Computed values

HSE12 gives a neutral Cu vacancy defect (v_Cu) (site 3 of 3) in AgCu7 intermetallic (space group Cmmm) (32-atom cell) a D(E) averaged from about 0.4 eV below to about 0.4 eV above EF of 0.214 states/eV per atom.
r²SCAN+rVV10+SOC gives LuAuAl intermetallic (space group P31m) a D(E) averaged from about 0.4 eV below to about 0.4 eV above EF of 0.442 states/eV per atom.
DFT (PBEsol) predicts that Ag4SiSe4(0 1 0) (space group Cm) (17.6 Å film) has an electron affinity χ of 5.2 eV.
r2SCAN meta-GGA gives Nb4CoAs (niobium cobalt arsenide) (space group P4/mcc) an enthalpy of formation of -0.3 eV per atom.
BEEF-vdW gives a neutral O vacancy (3-fold site) in ScBiRu2O6 (space group R3) (30-atom cell, from the pure elements) (remark: doubtful: it includes the strain energy of another functional's geometry) an E_form of 3.2 eV.
r²SCANh predicts that ordered NaInAs0.75P0.25 (space group P1) (remark: doubtful: it includes the strain energy of another functional's geometry) has an enthalpy of mixing ΔH_mix from the C2/m end members NaInP and NaInAs of 1.028 meV per atom.
DFT-LDA gives a (001) film of Y5InTe4 (about 9 Å thick (on the ordered crystal's own axes), with Tl for the outermost In) an electron work function of 3.5 eV.
HISS+SOC gives the (0 0 1) surface of Na4UO5 (sodium uranium oxide) (space group I4/m) (9.2 Å film) (remark: doubtful: it includes the strain energy of another functional's geometry) a surface energy per unit area of 0.6 J m-2.
GAM predicts that the (110) surface of Nb5Mo4Ru (space group P4/mmm) (9.0 Å film) has an electron work function of 4.3 eV.
DFT (PBEsol) gives the (101) surface of BaZnSe2 (space group P42/m) (4.3 Å film) an electron affinity χ of 2.9 eV.
optB88-vdW gives a (110) slab of Zr2MnRh intermetallic (about 11 Å thick, with Ni for the outermost Mn) a D(E) averaged from about 0.2 eV below to about 0.2 eV above EF of 0.565 states/eV per atom.
HSE06 hybrid DFT gives YNi12 intermetallic (space group I4/mmm) a largest on-site spin moment of 0.951 μ_B.